SrCaMo2O8 (space group I-4, no. 82), 1 + 1 superlattice by r2SCAN meta-GGA (remark: doubtful) -> m_h* (harmonic average over directions) 2.340 mₑ
Ag4Pb2Se3S3 (space group Cm), 1 + 1 superlattice by MACE-MPA-0 (machine-learned potential) -> cell volume per atom 27.8 Å³/atom
Hf2AuIn (space group I4/mmm, no. 139) by r2SCAN meta-GGA -> heat of formation -0.35 eV atom⁻¹
vanadium disulfide (space group P-3m1, no. 164) by HSE06+D3(BJ) -> computed band gap E_g 0.00 eV
MgRu2CoC (space group P4/mmm) by HSE06 hybrid DFT -> computed band gap E_g 0.00 eV
PtAlIn (space group P4/nmm, no. 129), 1 + 1 superlattice by HSE12s -> mean density of states in a window of roughly ±0.4 eV centred on E_F 0.332 states/eV per atom
FeCoRuGe (space group F-43m), 1 + 1 superlattice by BLYP (remark: doubtful: it includes the strain energy of another functional's geometry) -> heat of formation 0.02 eV atom⁻¹
Nb3Te (space group Pm-3n) by r2SCAN meta-GGA -> computed band gap E_g 0.00 eV [experimental value: band gap 0 eV (A15, a metal, no gap)]
MoGeO2 (space group R-3m) by PBEsol+DMFT -> computed band gap E_g 0.00 eV
La2C2N4BrCl (space group P-1, no. 2), 2 + 2 superlattice by GGA-PBEsol -> heat of formation -1.29 eV atom⁻¹
MoWPt4Co2 (space group Amm2, no. 38), 1 + 1 superlattice by SevenNet-l3i5 (machine-learned potential) -> cell volume per atom 14.4 Å³/atom
MnMoCo2Ni4 (space group P4/mmm, no. 123), 1 + 1 superlattice by BLYP -> magnetic moment per atom 0.63 Bohr magnetons per atom
monoclinic Cu2SiS3 by SevenNet-0 (machine-learned potential) -> heat of formation -0.44 eV atom⁻¹
Sr2Au (space group Fm-3m, no. 225) by GGA-PBEsol -> cell volume per atom 35.9 Å³/atom
HfV2P (space group Cmcm, no. 63) by PET-MAD-S 1.6 (machine-learned potential) -> Hill-averaged shear modulus G_H 100.5 GPa, VRH Young's modulus 250.9 GPa, Poisson's ratio (Hill) 0.249, aggregate compressional wave velocity V_P 5.866 km s⁻¹, v_t (polycrystal) 3.393 km s⁻¹, Debye temperature Θ_D from the average sound velocity 456.6 K
InGa3PNAs2 (space group Pmm2, no. 25), 1 + 1 superlattice by PET-OMat-S (machine-learned potential) -> bulk elastic modulus 72 GPa
CdPbZr6 (space group P4/mmm), 1 + 1 superlattice by LAK -> computed band gap E_g 0.00 eV
Cs2AuCuTe2 (space group C2/m, no. 12) by PET-OMat-S+D3(BJ) (machine-learned potential) -> bulk elastic modulus 11 GPa
EuLiTeH (space group P4/nmm) by HSE06 hybrid DFT -> largest local magnetic moment (spin contribution) 6.707 Bohr magnetons
germanium phosphide, 2D form by HSE06+D3 -> EA 4.11 eV
LiLa2AuO2Te2 (space group P-4m2, no. 115) by DD-RSH-CAM -> computed band gap E_g 2.35 eV
Fe3Co3Ni2 (space group P2/c, no. 13), 2 + 2 superlattice by EAM (force field) -> Hill-averaged shear modulus G_H 51.06 GPa, VRH Young's modulus 137.8 GPa, Poisson's ratio (Hill) 0.350, aggregate compressional wave velocity V_P 5.087 km s⁻¹, v_t (polycrystal) 2.445 km s⁻¹, Debye temperature Θ_D from the average sound velocity 365.6 K
CrRu2ZnGa (space group P4/mmm, no. 123), 1 + 1 superlattice by r2SCAN meta-GGA -> magnetic moment per atom 0.28 Bohr magnetons per atom
Mn2Fe4SnSi (space group P4/mmm, no. 123), 1 + 1 superlattice by r2SCAN meta-GGA (remark: doubtful: the average over energy may be far from the value at the Fermi level itself, and can even change the other way) -> spin polarization near the Fermi level -23.66 %